{"formula": "beta-SiC", "xc": "MACE-MPA-0 (machine-learned potential)", "total energy with respect to the R3m structure [meV/atom]": -0.94}